DFT results

Fe3GaSn2 in P6/mmm
functional: DFT-r2SCAN
mean energy for a set of vacant lattice sites: 1.63 eV